Computed values

clean strained Ge(001)-(2×1), ε∥ = −3.0%, neutral Sb atom on Ge's site, cell cross-section 1.20 nm² parallel to the surface by RPBE//r2SCAN+rVV10 (remark: r2SCAN+rVV10 missed its lab check; the reference has a trapped carrier, so it depends on that one's depth) => segregation energy from the ninth atomic layer to the second atomic layer (negative if favourable) -1.12 eV, segregation energy from the ninth atomic layer to the third atomic layer (between the dimer rows) (negative if favourable) -0.41 eV, segregation energy from the ninth atomic layer to the third atomic layer (under a dimer row) (negative if favourable) -0.47 eV, segregation energy from the ninth atomic layer to the fourth atomic layer (between the dimer rows) (negative if favourable) -0.36 eV, segregation energy from the ninth atomic layer to the fourth atomic layer (under a dimer row) (negative if favourable) -0.30 eV, segregation energy from the ninth atomic layer to the sixth atomic layer (negative if favourable) -0.19 eV
clean strained Si(001)-(2×1), ε∥ = +1.5%, neutral In atom on Si's site, cell cross-section 2.44 nm² parallel to the surface by RPBE//r2SCAN+rVV10 (remark: r2SCAN+rVV10 missed its lab check; a bare dimer is flat rather than buckled in some state; includes a rearrangement of the surface; may include the trapping of the dopant's carrier; on this stretched face a flat dimer may be lower) => segregation energy from the ninth atomic layer to the second atomic layer (negative if favourable) -0.96 eV, segregation energy from the ninth atomic layer to the third atomic layer (under a dimer row) (negative if favourable) -0.89 eV, segregation energy from the ninth atomic layer to the fourth atomic layer (under a dimer row) (negative if favourable) -0.89 eV
clean Si(001)-(2×1) surface with Ge as the topmost atomic layer, neutral Bi atom on Si's site, cell cross-section 2.36 nm² parallel to the surface by HSE06-D3(BJ)//r2SCAN+rVV10 (remark: r2SCAN+rVV10 missed its lab check; its electronic state is in doubt; may include the trapping of the dopant's carrier; the reference's carrier lies at the surface, so it depends on that one's depth) => segregation energy from the ninth atomic layer to the second atomic layer (negative if favourable) -0.89 eV, segregation energy from the ninth atomic layer to the third atomic layer (between the dimer rows) (negative if favourable) -0.41 eV, segregation energy from the ninth atomic layer to the third atomic layer (under a dimer row) (negative if favourable) -0.13 eV, segregation energy from the ninth atomic layer to the fourth atomic layer (between the dimer rows) (negative if favourable) -0.39 eV, segregation energy from the ninth atomic layer to the fourth atomic layer (under a dimer row) (negative if favourable) -0.22 eV, segregation energy from the ninth atomic layer to the sixth atomic layer (negative if favourable) -0.15 eV
(2×1) phase of Br-covered Si(001), neutral N atom on Si's site, cell cross-section 2.36 nm² parallel to the surface by HSE06-D3(BJ)//r2SCAN+rVV10 (remark: r2SCAN+rVV10 missed its lab check; includes a rearrangement of the surface; the dopant has lost some of that site's bonds) => segregation energy from the ninth atomic layer to the second atomic layer (negative if favourable) -0.81 eV
clean strained Si(001)-(2×1), ε∥ = −3.0%, neutral Te atom on Si's site, cell cross-section 2.22 nm² parallel to the surface by r2SCAN+rVV10 (remark: this method missed its lab check; may include the trapping of the dopant's carrier) => segregation energy from the ninth atomic layer to the second atomic layer (negative if favourable) -1.49 eV, segregation energy from the ninth atomic layer to the third atomic layer (between the dimer rows) (negative if favourable) -0.71 eV, segregation energy from the ninth atomic layer to the fourth atomic layer (between the dimer rows) (negative if favourable) -0.52 eV, segregation energy from the ninth atomic layer to the sixth atomic layer (negative if favourable) -0.21 eV